gaseous CdMe2, name: dimethylcadmium by B2GP-PLYP-D3(BJ)//ωB97X-D3(BJ) => vertical ionization energy 8.95 eV
the reaction CHCHCHCCHO* → CCHCHCCHO* + H* on Ir(111) by rev-vdW-DF2 (remark: not checked against measurements) => reaction energy with each species adsorbed separately -0.01 eV
reaction Ru(Me-amd)2* → Ru(Me-amd)* + Me-amd* on Ru(10-15), Me-amd: N,N'-dimethylacetamidinate by optB88-vdW//rev-vdW-DF2 (remark: the same calculation in rev-vdW-DF2 missed its lab check; the barrier may be too low, as DFT didn't follow the whole path; the barrier may be far too high, as the path may not begin at the reactant's lowest pose) => ETS − EIS, with the adsorbed reactant as initial state 0.18 eV
a free-standing (0001) film of 6 cation layers cut from wurtzite (P63mc) AlN, 2×2 cell, with 2 × (F⁻ added on the positive face and H⁺ added on the negative face) per 33 Å² cell by r²SCAN+rVV10 (remark: not checked against measurements) => mean QTAIM charge of the cations in cation plane 1 from the surface at the positive end of the polarization 2.42 e, mean QTAIM charge of the cations in cation plane 2 from the surface at the positive end of the polarization 2.42 e, mean QTAIM charge of the cations in cation plane 3 from the surface at the positive end of the polarization 2.42 e, mean QTAIM charge of the cations in cation plane 4 from the surface at the positive end of the polarization 2.42 e, mean QTAIM charge of the cations in cation plane 5 from the surface at the positive end of the polarization 2.42 e, mean QTAIM charge of the cations in cation plane 6 from the surface at the positive end of the polarization 2.41 e